Computed values

δ-hafnium mononitride, Va_Hf^{×}, Hf-rich conditions by r²SCAN → ΔEf 1.25 eV
monoclinic Ga4 O7 Sr1 (C2/c), Va_O^{×}, O-rich conditions by r²SCAN → ΔEf 3.98 eV
chalcopyrite copper gallium disulfide (I-42d), Va_Cu^{×}, Cu-rich conditions by r²SCAN+rVV10 → ΔEf 0.60 eV
Sr6TaO8 (Fm-3m), neutral O vacancy, O-rich by r²SCAN → ΔEf 6.55 eV
orthorhombic gallium orthophosphate (C2221), Va_Ga^{×}, Ga-rich conditions by r²SCAN → ΔEf 10.53 eV
CuAsO4 (C2/c), neutral O vacancy, O-rich by r²SCAN → ΔEf 1.24 eV
tetragonal Cu3 Ga1 Se4 (I-42m), Va_Cu^{×}, Cu-rich conditions by r²SCAN → ΔEf 1.32 eV
tetragonal Al1 Ga1 Se4 Zn1 (I-4), Va_Al^{×}, Al-rich conditions by r²SCAN → ΔEf 4.27 eV
HgIn4Te3 (P2/c), neutral Te vacancy, Te-rich by r²SCAN+rVV10 → ΔEf 1.34 eV
Na2Cu2ThSe4 (C2/m), neutral Cu vacancy, Cu-rich by r²SCAN → ΔEf 0.38 eV
Rb2Cu2SnTe4 (Ibam), neutral Cu vacancy, Cu-rich by r²SCAN+rVV10 → ΔEf 0.31 eV
monoclinic barium tetragermanate (C2), Va_O^{×}, O-rich conditions by HSE → ΔEf 3.52 eV